Relaxed structures from a DFT study of an N dangling bond (backed by three Ga) near the interface of Al2SiO5 on GaN(0001)

They can include metastable forms and reference structures, such as a clean host or a free molecule. Learned potentials proposed many of the starting structures, and made any amorphous part.

A reaction's end (Al30Ga75H6N75O76Si15), relaxed in r2SCAN:
277
Lattice="11.4785 0 0 -0.4415 11.47 0 0.5053 -0.5656 23.5528" pbc="T T T"
N 3.587 0.935 0.022
N 7.233 8.611 0.043
N 0.993 10.137 0.046
N 0.465 1.669 0.071
N 2.687 3.969 0.099
N 8.078 5.559 0.085
N 10.278 7.851 0.068
N 9.379 10.876 0.077
Ga 8.458 0.73 0.498
Ga 5.387 1.507 0.488
Ga 3.637 7.539 0.534
Ga 7.579 3.741 0.558
Ga 4.505 4.52 0.578
Ga 1.412 5.304 0.638
Ga 9.875 6.012 0.618
Ga 6.694 6.829 0.623
Ga 5.845 9.839 0.561
Ga 2.817 10.561 0.59
Ga 2.24 2.197 0.693
Ga 10.687 3.011 0.658
Ga 0.582 8.334 0.661
Ga 8.932 9.085 0.724
Ga -0.334 11.382 0.721
N 8.471 0.692 2.48
N 5.397 1.452 2.472
N 7.6 3.745 2.522
N 3.616 7.565 2.531
N 5.846 9.886 2.527
N 2.293 2.195 2.617
N 10.69 2.985 2.601
N 4.51 4.503 2.551
N 1.426 5.3 2.588
N 9.826 6.044 2.575
N 6.722 6.814 2.581
N 0.561 8.336 2.593
N 8.946 9.104 2.64
N 2.758 10.623 2.552
N -0.346 11.381 2.638
Ga 6.714 0.192 3.166
Ga 3.646 0.929 3.195
Ga 8.911 2.471 3.178
Ga 5.833 3.233 3.162
Ga 2.751 4.001 3.195
Ga 11.142 4.772 3.221
Ga 8.045 5.532 3.184
Ga 4.945 6.292 3.171
Ga 1.885 7.067 3.236
Ga 10.273 7.821 3.235
Ga 7.154 8.597 3.204
Ga 4.079 9.344 3.175
Ga 1.005 10.119 3.237
Ga 9.349 10.901 3.226
Ga 0.529 1.703 3.254
N 6.721 0.186 5.129
N 8.925 2.466 5.134
N 5.834 3.234 5.122
N 8.048 5.529 5.142
N 4.947 6.294 5.131
N 4.072 9.354 5.14
N 3.633 0.934 5.154
N 0.539 1.698 5.199
N 2.744 3.992 5.154
N 11.144 4.763 5.165
N 1.87 7.066 5.181
N 10.269 7.833 5.181
N 7.157 8.597 5.157
N 0.99 10.124 5.185
N 9.365 10.894 5.172
Ga 11.574 -0.088 5.832
Ga 8.483 0.693 5.794
Ga 5.393 1.459 5.777
Ga 2.313 2.212 5.811
Ga 10.688 2.98 5.79
Ga 7.598 3.74 5.766
Ga 4.511 4.513 5.771
Ga 1.434 5.275 5.797
Ga 9.818 6.041 5.78
Ga 6.708 6.803 5.768
Ga 3.645 7.571 5.795
Ga 0.557 8.345 5.829
Ga 8.925 9.103 5.796
Ga 5.83 9.871 5.786
Ga 2.757 10.622 5.819
N 8.497 0.689 7.744
N 5.382 1.465 7.725
N 10.696 2.979 7.74
N 7.601 3.736 7.721
N 4.503 4.514 7.724
N 1.436 5.277 7.744
N 9.831 6.041 7.723
N 6.704 6.8 7.719
N 3.646 7.565 7.741
N 8.931 9.096 7.75
N 5.827 9.872 7.74
N 11.566 -0.095 7.797
N 2.305 2.206 7.781
N 0.569 8.359 7.782
N 2.748 10.617 7.784
Ga 6.716 0.199 8.344
Ga 8.051 5.537 8.309
Ga 3.641 0.924 8.408
Ga 0.523 1.698 8.395
Ga 8.935 2.476 8.375
Ga 5.822 3.251 8.361
Ga 2.753 4.007 8.392
Ga 11.153 4.762 8.36
Ga 4.944 6.283 8.401
Ga 1.891 7.06 8.392
Ga 10.274 7.827 8.366
Ga 7.154 8.582 8.36
Ga 4.071 9.329 8.424
Ga 9.348 10.869 8.427
Ga 0.99 10.139 8.473
N 8.073 5.55 10.236
N 6.711 0.228 10.267
N 8.947 2.491 10.337
N 5.813 3.267 10.308
N 11.168 4.757 10.312
N 1.898 7.055 10.325
N 10.307 7.815 10.303
N 7.143 8.57 10.3
N 3.638 0.916 10.379
N 0.502 1.693 10.36
N 2.742 4.007 10.362
N 4.938 6.261 10.36
N 4.071 9.299 10.375
N 9.308 10.857 10.409
N 0.978 10.171 10.489
Ga 5.403 1.468 10.935
Ga 2.287 2.207 10.884
Ga 7.597 3.796 10.852
Ga 9.831 6.042 10.855
Ga 6.717 6.78 10.89
Ga 0.583 8.322 10.947
Ga 5.844 9.884 10.893
Ga 8.438 0.714 10.965
Ga 10.697 3.007 10.978
Ga 4.501 4.51 11.046
Ga 1.434 5.301 10.962
Ga 8.908 9.017 11.009
Ga 11.485 -0.064 11.051
Ga 3.641 7.526 11.116
Ga 2.816 10.592 11.108
H 9.013 8.647 12.487
O 6.017 10.345 12.603
O 2.233 2.098 12.746
O 7.57 3.835 12.701
O 9.793 5.68 12.703
O 6.839 6.411 12.678
O 8.348 1.088 12.835
O 5.455 1.819 12.795
O 0.961 8.175 12.758
O 11.086 0.376 12.905
O 11.099 3.16 12.885
O 4.162 4.165 12.917
O 1.189 5.454 12.865
O 3.572 7.08 12.896
O 3.31 10.427 12.87
Al 7.11 2.265 13.41
Al 0.616 1.782 13.513
Al 11.14 4.836 13.489
Al 8.19 5.433 13.505
Al 3.867 2.245 13.599
Al 2.154 6.661 13.793
Al 9.506 0.187 13.889
O 8.143 10.095 14.013
Si 6.457 10.082 14.092
Si 0.553 8.824 14.184
Al 6.351 7.048 14.283
O 1.328 10.217 14.423
Si 2.873 10.795 14.361
Si 4.28 4.766 14.45
O 10.494 8.886 14.476
O 3.465 0.892 14.63
O 8.127 7.038 14.62
O 5.944 8.657 14.629
O 5.563 5.602 14.85
O 8.756 4.479 14.876
Al 8.836 8.636 14.852
O 6.482 -0.27 15.149
O 7.105 2.411 15.08
O 4.088 3.252 15.136
O 2.952 5.517 15.103
O 1.16 7.549 15.088
O 0.787 1.731 15.187
O 11.198 5.248 15.265
O 9.728 0.757 15.47
O 3.553 10.268 15.816
Si 9.765 4.757 16.028
Al 0.098 6.757 16.437
O 8.638 9.241 16.424
Al 5.617 -0.374 16.634
Al 1.059 0.818 16.564
Si 6.669 2.443 16.576
Al 3.621 2.404 16.748
O 5.303 1.523 16.84
O 10.11 3.368 16.851
O 0.754 10.57 16.86
Al 9.493 1.38 17.014
O 1.78 3.512 16.963
Al 2.784 5.05 16.969
O 9.697 6.115 16.953
O 6.604 3.897 17.223
O 2.69 0.969 17.281
O 1.463 6.182 17.422
O 11.155 8.147 17.413
Al 2.658 10.627 17.363
O 7.772 1.609 17.522
Al 0.243 3.243 17.698
O 3.891 6.61 17.696
O 6.712 6.787 17.736
O 4.008 3.886 17.755
Si 8.156 9.708 17.837
O 6.544 10.136 17.759
O 11.317 1.393 17.88
Si 0.389 9.427 17.97
O 9.37 -0.271 18.24
Al 8.436 6.74 18.228
O 2.026 9.059 18.185
O 4.218 10.779 18.176
Si 5.321 6.901 18.525
Al 2.41 7.329 18.451
Al 5.56 4.085 18.599
O 8.449 8.449 18.827
O 11.323 4.106 19.153
Al 5.443 10.061 19.205
O 11.251 10.206 19.207
Al 10.755 0.161 19.256
O 8.833 5.313 19.266
O 4.962 8.306 19.276
Al 7.549 1.734 19.383
O 9.174 2.545 19.422
O 6.212 2.826 19.644
O 5.383 5.587 19.555
Si 9.765 4.089 19.652
O 7.088 0.093 19.966
H 3.913 1.064 20.015
O 2.059 6.974 20.057
H 3.4 0.553 20.182
O 10.679 0.91 20.908
O 5.348 10.028 21.072
O 1.7 -0.383 21.32
O 7.681 1.995 21.341
O 1.418 2.572 21.319
O 10.123 3.812 21.284
O 2.308 4.739 21.311
O 9.377 7.302 21.302
O 6.347 7.505 21.345
O 8.038 9.859 21.338
O 4.639 2.785 21.428
O 2.923 9.059 21.361
Si 6.281 2.987 21.516
O 6.773 4.52 21.495
Al 5.677 5.875 21.501
O 0.261 6.023 21.467
Si 2.419 6.364 21.497
O 4.051 6.683 21.5
Al 4.605 8.441 21.523
O 0.225 8.641 21.455
Si 6.752 10.806 21.473
Al 9.443 2.147 21.55
Al 0.454 4.239 21.576
Al 7.923 8.143 21.695
Al 0.821 1 21.771
Al 3.042 3.234 21.805
Si 1.507 9.585 21.824
Si 10.861 7.313 21.862
H 4.037 0.358 22.554
H 8.537 5.004 22.617
H 9.892 10.231 22.611
N 7.177 -0.334 23.247
N 9.471 1.938 23.441
N 6.327 2.707 23.416
N 2.311 6.529 23.371
N 11.689 4.175 23.519
N 5.473 5.717 23.522
N 4.627 8.744 23.49

A reaction's end (Al30Ga75H6N75O76Si15), relaxed in r2SCAN:
277
Lattice="11.4785 0 0 -0.4415 11.47 0 0.5053 -0.5656 23.5528" pbc="T T T"
N 3.584 0.936 0.021
N 7.231 8.613 0.042
N 0.99 10.138 0.044
N 0.463 1.67 0.069
N 2.685 3.97 0.098
N 8.076 5.561 0.083
N 10.276 7.852 0.066
N 9.377 10.877 0.075
Ga 8.456 0.731 0.496
Ga 5.385 1.508 0.487
Ga 3.635 7.54 0.533
Ga 7.576 3.743 0.557
Ga 4.502 4.521 0.577
Ga 1.41 5.305 0.637
Ga 9.872 6.013 0.616
Ga 6.691 6.83 0.622
Ga 5.843 9.84 0.559
Ga 2.815 10.563 0.588
Ga 2.237 2.199 0.693
Ga 10.684 3.012 0.657
Ga 0.579 8.336 0.66
Ga 8.93 9.086 0.722
Ga -0.336 11.383 0.72
N 8.469 0.694 2.479
N 5.394 1.453 2.47
N 7.598 3.746 2.521
N 4.508 4.504 2.55
N 3.614 7.566 2.53
N 5.844 9.887 2.525
N 2.29 2.196 2.616
N 10.688 2.986 2.6
N 1.423 5.302 2.586
N 9.824 6.045 2.574
N 6.719 6.815 2.579
N 0.559 8.338 2.591
N 8.943 9.105 2.638
N 2.755 10.624 2.551
N -0.349 11.383 2.636
Ga 6.712 0.194 3.165
Ga 3.644 0.93 3.193
Ga 8.908 2.472 3.177
Ga 5.83 3.235 3.161
Ga 2.749 4.002 3.194
Ga 11.14 4.774 3.22
Ga 8.043 5.533 3.183
Ga 4.943 6.293 3.17
Ga 1.883 7.068 3.234
Ga 10.271 7.822 3.233
Ga 7.152 8.599 3.203
Ga 4.077 9.345 3.173
Ga 1.002 10.12 3.236
Ga 9.347 10.902 3.225
Ga 0.526 1.704 3.252
N 6.718 0.188 5.128
N 8.922 2.468 5.133
N 5.832 3.235 5.12
N 8.046 5.53 5.141
N 4.945 6.295 5.129
N 4.07 9.355 5.139
N 3.63 0.935 5.153
N 0.536 1.699 5.197
N 2.741 3.993 5.153
N 11.142 4.764 5.164
N 1.868 7.067 5.179
N 10.267 7.834 5.179
N 7.155 8.598 5.156
N 0.987 10.126 5.184
N 9.363 10.895 5.17
Ga 11.572 -0.086 5.83
Ga 8.481 0.694 5.793
Ga 5.391 1.46 5.776
Ga 2.311 2.213 5.81
Ga 10.685 2.982 5.789
Ga 7.596 3.742 5.765
Ga 4.509 4.515 5.769
Ga 1.431 5.276 5.795
Ga 9.816 6.042 5.779
Ga 6.706 6.805 5.766
Ga 3.643 7.572 5.794
Ga 0.555 8.346 5.827
Ga 8.923 9.104 5.795
Ga 5.828 9.872 5.785
Ga 2.755 10.623 5.817
N 8.495 0.691 7.743
N 5.38 1.466 7.724
N 10.694 2.981 7.739
N 7.599 3.737 7.719
N 4.501 4.516 7.723
N 1.434 5.279 7.743
N 9.829 6.042 7.721
N 6.702 6.801 7.717
N 3.643 7.566 7.74
N 8.928 9.097 7.748
N 5.824 9.873 7.739
N 11.564 -0.093 7.795
N 2.303 2.207 7.78
N 0.566 8.361 7.781
N 2.746 10.618 7.782
Ga 6.714 0.2 8.342
Ga 8.049 5.538 8.308
Ga 3.639 0.926 8.407
Ga 0.52 1.7 8.393
Ga 8.933 2.477 8.374
Ga 5.819 3.252 8.36
Ga 2.751 4.009 8.391
Ga 11.15 4.763 8.359
Ga 4.942 6.285 8.399
Ga 1.888 7.061 8.39
Ga 10.272 7.828 8.364
Ga 7.152 8.584 8.359
Ga 4.068 9.33 8.422
Ga 9.346 10.87 8.426
Ga 0.988 10.141 8.471
N 8.071 5.551 10.235
N 6.708 0.23 10.265
N 8.944 2.493 10.335
N 5.811 3.269 10.307
N 11.165 4.758 10.31
N 1.896 7.057 10.324
N 10.305 7.816 10.302
N 7.141 8.571 10.299
N 3.635 0.918 10.378
N 0.499 1.694 10.358
N 2.74 4.008 10.361
N 4.936 6.263 10.359
N 4.068 9.3 10.374
N 9.305 10.858 10.407
N 0.975 10.172 10.488
Ga 5.401 1.469 10.934
Ga 2.284 2.208 10.883
Ga 7.594 3.797 10.851
Ga 9.828 6.043 10.854
Ga 6.715 6.782 10.889
Ga 0.58 8.323 10.946
Ga 5.841 9.886 10.892
Ga 11.483 -0.062 11.05
Ga 8.435 0.716 10.964
Ga 10.695 3.009 10.977
Ga 4.498 4.511 11.045
Ga 1.432 5.303 10.961
Ga 8.906 9.019 11.008
Ga 3.638 7.527 11.114
Ga 2.813 10.593 11.107
H 9.011 8.648 12.486
O 6.014 10.346 12.601
O 2.23 2.099 12.745
O 7.568 3.836 12.699
O 9.79 5.681 12.702
O 6.836 6.413 12.677
O 8.345 1.089 12.834
O 5.453 1.821 12.793
O 0.958 8.176 12.757
O 11.084 0.377 12.904
O 11.096 3.161 12.884
O 4.16 4.167 12.916
O 1.187 5.455 12.864
O 3.57 7.081 12.894
O 3.308 10.429 12.869
Al 7.108 2.267 13.408
Al 0.613 1.783 13.511
Al 11.138 4.837 13.487
Al 8.188 5.435 13.504
Al 3.864 2.246 13.598
Al 2.152 6.662 13.792
Al 9.503 0.189 13.887
O 8.141 10.096 14.011
Si 6.454 10.084 14.09
Si 0.55 8.826 14.182
Al 6.348 7.05 14.282
Si 4.277 4.768 14.449
O 1.326 10.218 14.422
Si 2.87 10.797 14.359
O 10.492 8.886 14.474
O 3.462 0.894 14.629
O 8.124 7.04 14.619
O 5.942 8.658 14.628
O 5.56 5.603 14.848
O 8.754 4.48 14.875
Al 8.834 8.637 14.851
O 6.48 -0.269 15.148
O 7.102 2.413 15.079
O 4.086 3.254 15.135
O 2.95 5.518 15.102
O 1.158 7.55 15.087
O 0.784 1.733 15.185
O 11.195 5.249 15.264
O 9.726 0.758 15.469
O 3.55 10.269 15.814
Si 9.763 4.758 16.027
Al 0.096 6.758 16.436
O 8.636 9.243 16.422
Al 5.615 -0.373 16.633
Al 1.056 0.819 16.562
Si 6.667 2.445 16.575
Al 3.619 2.405 16.746
O 5.301 1.524 16.839
O 10.108 3.369 16.849
O 0.751 10.571 16.859
Al 9.491 1.382 17.012
O 1.778 3.513 16.962
Al 2.781 5.051 16.968
O 9.695 6.117 16.952
O 6.601 3.898 17.221
O 2.687 0.97 17.279
O 1.461 6.184 17.421
O 11.153 8.148 17.412
Al 2.655 10.628 17.361
O 7.769 1.611 17.521
Al 0.24 3.245 17.696
O 3.888 6.611 17.695
O 6.709 6.788 17.735
O 4.005 3.887 17.753
Si 8.153 9.71 17.835
O 6.542 10.137 17.757
O 11.314 1.395 17.878
Si 0.387 9.428 17.969
O 9.367 -0.27 18.239
Al 8.433 6.741 18.227
O 2.023 9.06 18.184
O 4.216 10.78 18.174
Al 2.407 7.33 18.449
Si 5.319 6.902 18.523
Al 5.558 4.086 18.597
O 8.446 8.45 18.826
O 11.32 4.108 19.152
Al 5.441 10.063 19.203
O 11.249 10.207 19.206
Al 10.753 0.162 19.254
O 8.83 5.314 19.265
O 4.959 8.307 19.275
Al 7.547 1.735 19.382
O 9.171 2.546 19.421
O 6.209 2.827 19.642
O 5.38 5.588 19.554
Si 9.763 4.091 19.651
O 7.086 0.094 19.965
H 3.906 1.064 20.006
O 2.056 6.975 20.055
H 3.391 0.554 20.171
O 10.677 0.911 20.907
O 5.345 10.029 21.07
O 1.698 -0.381 21.318
O 7.678 1.996 21.339
O 1.416 2.573 21.317
O 10.12 3.813 21.282
O 2.306 4.74 21.309
O 9.375 7.303 21.301
O 6.345 7.506 21.343
O 8.036 9.86 21.337
O 4.636 2.784 21.427
O 2.921 9.06 21.359
Al 9.441 2.148 21.548
Si 6.278 2.988 21.515
O 6.769 4.521 21.493
Al 5.674 5.876 21.5
O 0.259 6.024 21.466
Si 2.417 6.364 21.496
O 4.049 6.684 21.499
Al 4.603 8.443 21.521
O 0.222 8.642 21.454
Si 6.75 10.807 21.471
Al 0.452 4.24 21.574
Al 7.921 8.144 21.693
Al 0.818 1.001 21.77
Al 3.04 3.235 21.804
Si 1.505 9.586 21.823
Si 10.859 7.314 21.86
H 4.034 0.362 22.553
H 8.535 5.005 22.615
H 9.889 10.233 22.609
N 7.175 -0.333 23.246
N 9.468 1.94 23.439
N 6.325 2.708 23.415
N 2.309 6.53 23.369
N 11.687 4.176 23.517
N 5.471 5.718 23.521
N 4.625 8.745 23.489

A reaction's end (Al30Ga75H6N75O76Si15), relaxed in HSE06:
277
Lattice="11.4785 0 0 -0.4415 11.47 0 0.5053 -0.5656 23.5528" pbc="T T T"
N 3.583 0.936 0.033
N 0.463 1.669 0.078
N 2.686 3.969 0.112
N 8.074 5.558 0.093
N 10.276 7.852 0.081
N 7.229 8.607 0.059
N 0.989 10.139 0.06
N 9.375 10.875 0.085
Ga 8.456 0.732 0.497
Ga 5.385 1.506 0.491
Ga 3.633 7.541 0.538
Ga 7.577 3.739 0.558
Ga 4.503 4.519 0.584
Ga 1.413 5.307 0.646
Ga 9.868 6.014 0.629
Ga 6.689 6.826 0.632
Ga 5.843 9.839 0.566
Ga 2.814 10.564 0.599
Ga 2.236 2.198 0.701
Ga 10.683 3.011 0.66
Ga 0.58 8.336 0.671
Ga 8.928 9.087 0.732
Ga -0.339 11.384 0.727
N 8.468 0.694 2.481
N 5.395 1.452 2.475
N 7.598 3.744 2.524
N 3.613 7.567 2.536
N 5.844 9.887 2.531
N 2.29 2.196 2.624
N 10.687 2.985 2.603
N 4.508 4.503 2.556
N 1.424 5.302 2.594
N 9.822 6.045 2.583
N 6.718 6.814 2.588
N 0.558 8.338 2.601
N 8.942 9.105 2.647
N 2.755 10.624 2.56
N -0.35 11.383 2.643
Ga 6.712 0.194 3.168
Ga 3.645 0.93 3.198
Ga 8.908 2.472 3.179
Ga 5.831 3.234 3.163
Ga 2.749 4.002 3.198
Ga 11.14 4.773 3.223
Ga 8.041 5.53 3.188
Ga 4.941 6.293 3.174
Ga 1.883 7.069 3.239
Ga 10.27 7.822 3.239
Ga 7.151 8.598 3.208
Ga 4.077 9.345 3.178
Ga 1.001 10.121 3.241
Ga 9.345 10.903 3.229
Ga 0.526 1.705 3.256
N 6.718 0.188 5.13
N 8.922 2.467 5.135
N 5.832 3.235 5.123
N 8.045 5.529 5.145
N 4.944 6.295 5.133
N 4.07 9.356 5.142
N 3.631 0.936 5.156
N 0.536 1.7 5.2
N 2.742 3.994 5.156
N 11.142 4.764 5.166
N 1.868 7.068 5.183
N 10.266 7.834 5.184
N 7.154 8.598 5.159
N 0.987 10.127 5.187
N 9.362 10.896 5.173
Ga 11.571 -0.086 5.83
Ga 8.48 0.695 5.794
Ga 5.391 1.46 5.777
Ga 2.311 2.213 5.81
Ga 10.685 2.981 5.789
Ga 7.595 3.741 5.766
Ga 4.509 4.514 5.77
Ga 1.431 5.276 5.795
Ga 9.815 6.041 5.778
Ga 6.706 6.804 5.767
Ga 3.643 7.572 5.795
Ga 0.555 8.347 5.827
Ga 8.922 9.105 5.795
Ga 5.827 9.872 5.786
Ga 2.755 10.624 5.818
N 8.493 0.692 7.743
N 5.381 1.466 7.725
N 10.694 2.981 7.738
N 7.599 3.737 7.719
N 4.502 4.515 7.723
N 1.434 5.278 7.741
N 9.828 6.042 7.72
N 6.702 6.801 7.717
N 3.644 7.567 7.74
N 8.927 9.099 7.748
N 5.824 9.874 7.74
N 11.564 -0.092 7.794
N 2.303 2.208 7.779
N 0.566 8.362 7.779
N 2.746 10.62 7.783
Ga 6.713 0.2 8.343
Ga 8.049 5.537 8.305
Ga 3.639 0.927 8.405
Ga 0.521 1.701 8.389
Ga 8.933 2.478 8.372
Ga 5.82 3.252 8.359
Ga 2.751 4.009 8.388
Ga 11.15 4.763 8.354
Ga 4.942 6.285 8.397
Ga 1.887 7.062 8.385
Ga 10.271 7.828 8.359
Ga 7.151 8.584 8.357
Ga 4.068 9.331 8.421
Ga 9.346 10.872 8.422
Ga 0.987 10.142 8.467
N 8.072 5.549 10.23
N 6.708 0.23 10.267
N 8.947 2.495 10.332
N 5.813 3.269 10.306
N 11.166 4.758 10.304
N 1.893 7.057 10.316
N 10.305 7.815 10.295
N 7.139 8.571 10.296
N 3.638 0.921 10.374
N 0.502 1.696 10.353
N 2.738 4.009 10.356
N 4.937 6.261 10.355
N 4.068 9.3 10.373
N 9.306 10.863 10.401
N 0.974 10.174 10.48
Ga 9.829 6.042 10.845
Ga 5.402 1.472 10.933
Ga 2.286 2.209 10.88
Ga 7.596 3.797 10.85
Ga 6.717 6.78 10.883
Ga 0.579 8.325 10.938
Ga 5.841 9.886 10.892
Ga 11.483 -0.058 11.041
Ga 8.436 0.719 10.959
Ga 10.699 3.01 10.971
Ga 4.497 4.51 11.038
Ga 1.43 5.304 10.953
Ga 8.906 9.021 10.994
Ga 3.635 7.524 11.104
Ga 2.812 10.596 11.098
H 9.018 8.655 12.478
O 6.01 10.337 12.604
O 2.232 2.098 12.741
O 7.572 3.833 12.698
O 9.794 5.675 12.689
O 6.85 6.41 12.669
O 0.955 8.182 12.747
O 8.343 1.09 12.828
O 5.456 1.827 12.793
O 11.083 0.385 12.894
O 11.105 3.164 12.876
O 4.158 4.164 12.911
O 1.182 5.456 12.854
O 3.559 7.075 12.88
O 3.294 10.451 12.864
Al 7.111 2.268 13.414
Al 0.615 1.784 13.507
Al 11.137 4.837 13.482
Al 8.197 5.433 13.496
Al 3.864 2.247 13.594
Al 2.153 6.652 13.784
Al 9.504 0.193 13.879
O 8.148 10.097 13.998
Si 6.464 10.077 14.087
Si 0.554 8.817 14.175
Al 6.362 7.044 14.271
Si 4.28 4.766 14.44
O 1.335 10.201 14.43
Si 2.868 10.802 14.358
O 10.498 8.88 14.469
O 3.456 0.898 14.629
O 8.134 7.037 14.607
O 5.96 8.649 14.618
O 5.561 5.604 14.829
Al 8.839 8.636 14.839
O 8.772 4.485 14.865
O 7.115 2.407 15.086
O 4.096 3.254 15.129
O 2.956 5.512 15.096
O 1.16 7.538 15.07
O 6.494 -0.286 15.154
O 0.781 1.72 15.18
O 11.202 5.251 15.258
O 9.721 0.759 15.459
O 3.56 10.279 15.807
Si 9.775 4.76 16.021
Al 0.109 6.758 16.429
O 8.626 9.243 16.407
Al 5.623 -0.378 16.631
Al 1.08 0.829 16.563
Si 6.682 2.437 16.582
Al 3.641 2.4 16.736
O 5.318 1.515 16.836
O 10.113 3.372 16.842
O 9.706 6.114 16.948
O 0.781 10.582 16.867
Al 9.498 1.359 17.008
O 1.779 3.509 16.955
Al 2.784 5.04 16.962
O 6.599 3.884 17.232
O 2.707 0.975 17.278
O 1.473 6.183 17.414
O 11.175 8.157 17.392
Al 2.668 10.63 17.355
O 7.787 1.615 17.536
Al 0.24 3.242 17.681
O 4.007 3.877 17.747
O 3.896 6.599 17.701
O 6.717 6.768 17.757
Si 8.164 9.7 17.827
O 6.556 10.134 17.771
O 11.318 1.391 17.869
Si 0.408 9.429 17.962
O 9.385 -0.28 18.228
Al 8.444 6.73 18.226
O 2.038 9.054 18.176
O 4.229 10.77 18.169
Si 5.323 6.887 18.534
Al 2.418 7.322 18.45
Al 5.554 4.077 18.604
O 8.467 8.44 18.806
O 11.328 4.098 19.138
Al 10.765 0.157 19.248
Al 5.447 10.044 19.201
O 11.266 10.208 19.196
O 8.855 5.313 19.266
O 4.967 8.295 19.272
Al 7.551 1.74 19.401
O 9.177 2.547 19.449
O 5.371 5.577 19.564
O 6.208 2.825 19.655
Si 9.783 4.089 19.651
O 7.104 0.096 19.986
H 3.898 1.064 20.022
O 2.063 6.972 20.056
H 3.384 0.552 20.186
O 10.689 0.911 20.9
O 5.349 10.019 21.064
O 1.699 -0.384 21.337
O 7.68 2.011 21.349
O 1.421 2.577 21.341
O 10.145 3.819 21.282
O 2.304 4.742 21.329
O 9.381 7.302 21.323
O 4.636 2.79 21.437
O 6.339 7.501 21.361
O 2.917 9.053 21.381
O 8.029 9.841 21.351
Al 9.448 2.155 21.537
Si 6.277 2.991 21.523
O 6.759 4.525 21.507
Al 5.663 5.875 21.516
O 0.285 6.037 21.49
Si 2.403 6.369 21.505
O 4.04 6.685 21.514
Al 4.6 8.44 21.54
O 0.222 8.645 21.474
Si 6.751 10.794 21.476
Al 0.462 4.244 21.606
Al 7.918 8.13 21.715
Al 0.821 1.003 21.778
Al 3.043 3.24 21.82
Si 1.505 9.586 21.842
Si 10.864 7.317 21.88
H 4.03 0.361 22.568
H 8.531 5.005 22.628
H 9.887 10.228 22.622
N 7.174 -0.337 23.249
N 9.471 1.939 23.435
N 6.324 2.706 23.423
N 2.309 6.532 23.382
N 11.686 4.18 23.537
N 5.468 5.718 23.535
N 4.624 8.748 23.502
